Task: estimate the DFT (LDA) result for BiSbTe₃ [Cc, No. 9] (remark: doubtful: it includes the strain energy of another functional's geometry).
Answer: formation energy per atom -0.04 eV atom⁻¹

Task: estimate the BEEF-vdW result for SnAu₂SbBi₂ [Cm, No. 8].
Answer: cell volume per atom 29.1 A^3/atom

Q: What does PBEsol+DMFT give for 2H-NbS2 [P63/mmc] (-2% uniaxial strain along [11-20])?
A: The maximum PM-phase persistent d-shell moment is 0.221 μB, the maximum instantaneous local moment of a d shell is 1.689 μB and the quasiparticle mass renormalization is 1.163.

Task: estimate the EAM (force field) result for Pd₆AuCu [P4/mmm, No. 123].
Answer: lowest optical phonon frequency at Γ (imaginary shown as negative) 85.86 1/cm

Q: What does DFT-PBEsol give for Ti₂CoNiSi₂ [R3m, No. 160] (+3% biaxial strain parallel to (0001))?
A: The strain energy Es is 14.63 meV per atom and the average of the two in-plane principal stresses (tension taken as positive) is 4.833 GPa.

Q: What does DFT-r2SCAN give for Mg₃TiRh₄ [P4/mmm, No. 123] (uniaxial strain ∥ [001]: +1.2%)?
A: The density of electronic states g(E) within roughly 0.2 eV on either side of the Fermi level is 0.363 states/eV per atom and the σ (uniaxial, tension positive) is 1.781 GPa.

Task: estimate the PBEsol+DMFT result for MnCo2Pt8 [C2/m].
Answer: calculated band-gap energy 0.00 eV

Q: What does r2SCAN+SOC give for TiRuSi [Pnma, No. 62]?
A: The density of electronic states g(E) within roughly 0.4 eV on either side of the Fermi level is 0.442 states/eV per atom.

Q: What does DFT (LDA) give for K₂Ca₂SbBi [P4mm, No. 99]?
A: The lowest optical phonon frequency at Γ (imaginary shown as negative) is 55.35 1/cm.

Task: estimate the MS0 result for AgCu2O4 [Imma] (-0.5% biaxial strain in the (010) plane).
Answer: density of electronic states g(E) within roughly 0.4 eV on either side of the Fermi level 0.413 states/eV per atom

Task: estimate the GW (G0W0 from HSE06) result for NaP₃O₈ [C2/m, No. 12] (-3% [001] uniaxial strain, lateral dimensions fixed).
Answer: calculated min. direct gap 8.946 eV

Q: What does DFT-r2SCAN give for Ni5Cu3 [R-3m] (remark: doubtful)?
A: The net magnetization is 0.32 Bohr magnetons per atom.

Task: estimate the PBEsol+DMFT result for Mn₂Fe₅Pd [Imm2, No. 44] (remark: not the ground state).
Answer: calculated band-gap energy 0.00 eV

Q: What does rev-vdW-DF2 give for TiMo₃S₂Te₆ [P3m1, No. 156] (at 4.5 GPa)?
A: The cell volume per atom is 21.8 A^3/atom.

Task: estimate the DFT-HSE06 result for RbAuF₆ [R3̄, No. 148] (-0.5% biaxial strain parallel to (0001)).
Answer: calculated band-gap energy 4.56 eV

Q: What does DFT (LDA) give for BaNiBr₆ [R3̄m, No. 166] (remark: without LO-TO splitting)?
A: The highest phonon wavenumber at q = 0 (without LO–TO splitting) is 268 1/cm.

Q: What does DFT-PBEsol give for Sc4RhAu2Ga [R-3m]?
A: The cell volume per atom is 18.1 A^3/atom.

Task: estimate the DFT (LDA) result for AlB₂N₃ [P3̄m1, No. 164].
Answer: formation energy per atom -0.70 eV atom⁻¹

Q: What does rev-vdW-DF2 give for ordered WSe₁.₂₅Te₀.₇₅ [P3m1, No. 156] (+2% biaxial strain parallel to (0001))?
A: The strain energy Es is 9.323 meV per atom and the average of the two in-plane principal stresses (tension taken as positive) is 3.490 GPa.

Task: estimate the SevenNet-0 (machine-learned potential) result for LiLu₂NbO₆ [P2₁/c, No. 14].
Answer: lowest optical phonon frequency at Γ (imaginary shown as negative) -59.21 1/cm

Task: estimate the M06-2X result for K₂SI₃Br₃ [Fmm2, No. 42] (+2.4% biaxial strain in (001), no Poisson relaxation).
Answer: calculated band-gap energy 3.63 eV

Q: What does BEEF-vdW give for WMn₃Te₈ [R3̄m, No. 166]?
A: The calculated band-gap energy is 0.00 eV.

Task: estimate the HSE06+D3(BJ) result for TiMo2S2Se4 [P3m1] (-3% uniaxial strain along [1-100], other dimensions held).
Answer: density of electronic states g(E) within roughly 0.2 eV on either side of the Fermi level 0.101 states/eV per atom

Task: estimate the DFT-PBEsol result for Co₃RuNi₄Si₄ [P1̄, No. 2].
Answer: density of electronic states g(E) within roughly 0.4 eV on either side of the Fermi level 0.778 states/eV per atom

Q: What does DFT-r2SCAN give for ordered Ba₀.₇₅Sr₀.₂₅CuO₂ [Cm, No. 8] (+3% biaxial strain parallel to (010)) (remark: doubtful)?
A: The strain energy Es is 14.20 meV per atom.

Task: estimate the DFT-PBEsol result for Rb₄BeAsP [R3m, No. 160] (lattice fixed to that of Cs₄BeAsP).
Answer: hole effective mass mh* harmonically averaged over directions 1.948 m_e

Task: estimate the MACE-MPA-0 (machine-learned potential) result for SnBi₂HfO₆ [R3, No. 146].
Answer: formation energy per atom -1.97 eV atom⁻¹

Q: What does SCAN give for WO₃ [P6₃22, No. 182]?
A: The calculated band-gap energy is 1.59 eV.
In experiments on WO3 (P21/c), the band gap is 2.7 eV (indirect).

Task: estimate the PET-MAD-S 1.6 (machine-learned potential) result for Li₂HgSnS₂Te₂ [C2, No. 5].
Answer: G_Hill 13.33 GPa, VRH Young's modulus 34.95 GPa, Hill-averaged Poisson ratio 0.310, vL (polycrystal) 3.148 km/s, isotropic aggregate VS 1.651 km/s and elastic-constant Debye temperature TD 181.7 K

Task: estimate the MACE-MPA-0 (machine-learned potential) result for Cu5Zn2Ga [I4/mmm].
Answer: bulk modulus B0 115 GPa

Task: estimate the DFT-PBEsol result for ordered PbS₀.₇₅Te₀.₂₅ [C2/m, No. 12] (+1.5% [100] uniaxial strain, lateral dimensions fixed) (remark: doubtful).
Answer: hole effective mass mh* harmonically averaged over directions 0.126 m_e

Task: estimate the PET-OMat-S (machine-learned potential) result for Sr4RhAg3 [R-3m].
Answer: G_Hill 15.52 GPa, VRH Young's modulus 40.41 GPa, C11 53.77 GPa, C12 25.42 GPa, C13 21.67 GPa and C33 60.55 GPa